Computed values

titanium tungsten molybdenum telluride Ti₂WMoTe₈ (space group No. 187), neutral point defect V_Te (site 1 of 4), 48-atom cell | r²SCAN+rVV10 | average displacement of first-nearest-neighbor atoms away from the defect site: 0.356 angstrom | largest displacement magnitude among host-lattice atoms: 1.010 angstrom
NpB2 (space group P6/mmm), neutral B vacancy, 24-atom cell | DFT (PBEsol) | average displacement of first-nearest-neighbor atoms away from the defect site: 0.085 angstrom | largest displacement magnitude among host-lattice atoms: 0.085 angstrom